Simulation summary

GGA-PBEsol predicts that In₂AlP₂As (P3m1, trigonal) (-0.8% (0001) biaxial strain) has a mean electron effective mass of 0.07 m_e.

HSE06 hybrid DFT predicts that scandium germanide (Sc₅Ge₃) (P6₃/mcm, hexagonal) has a theoretical band gap of 0.00 eV.

GGA-PBEsol predicts that gold tungsten selenide (Au₂WSe) (R3̄m, rhombohedral) has an elastic constant C13 of 133.6 GPa, an elastic constant C33 of 142.0 GPa, an elastic constant C44 of 63.93 GPa, a Poisson's ratio (Hill average) of 0.412, a longitudinal speed of sound in a polycrystal of 3.483 km/s and a transverse speed of sound in a polycrystal of 1.347 km/s.

r2SCAN meta-GGA predicts that intermetallic Ti₄CoNi₃ (Cm, monoclinic) (Cm configuration, 50% heteroatomic pairs) has a lattice constant a of 5.716 Å, a lattice constant b of 8.055 Å, a lattice constant c of 4.998 Å, a density of 6.636 g/cm³ and a mean distance to the nearest neighbour of 2.496 Å.